Zr2MoW3O16 [No. 1] was studied in HSE06 (remark: doubtful: it includes the strain energy of another functional's geometry), where its ΔE_mix vs. C2/c ZrMo2O8 and C2/c ZrW2O8 equals 0.579 meV per atom.